Computed values

* As vacancy with added NH near the interface of Al2O3 on cation-terminated In0.5Ga0.5As(001), 2.0 Å beneath interface 1 in In0.5Ga0.5As, upper cation-terminated (001) In0.5Ga0.5As–Al2O3 interface: DFT-HSE06 (remark: one site in one model; this method missed its lab check) isotropic In-115 hyperfine coupling of the atom with the most spin (charge state 0) 6664.3 MHz